Simulation summary

Mg4GeTe3S2 in Cm / r2SCAN / mh* (harmonic average over directions): 0.148 m₀